At the r²SCAN+rVV10 level, the reaction O-InMe2* + H2O → O-InMe(OH)* + CH4 (co-reactant's ligand exchange; following O-H* + InMe3 → O-InMe2* + CH4; the grafted In is bonded to one O and one OH of the surface) on hydroxylated rutile SnO2(110) with 4.7 on-top OH and 4.7 bridging OH per square nanometre (surface cell area 1.29 nm²) (remark: sensitive to the slab's thickness) shows a Bader charge of the reacting In atom at the transition state of 1.64 e and a Bader charge of the reacting C atom at the transition state of -0.47 e.
At the r²SCAN+rVV10 level, the ligand transfer O* + TiF4 → O-TiF3* + F*, which hands F to a top In atom (originally bonded to 5 O) on clean In2O3(111), bixbyite (D5_3) structure (surface unit cell of 1.78 nm²) shows a Bader charge of the reacting In atom at the transition state of 1.93 e, a Bader charge of the reacting O atom at the transition state of -1.21 e, a Bader charge of the reacting Ti atom at the transition state of 2.38 e and a Bader charge of the reacting F atom at the transition state of -0.80 e.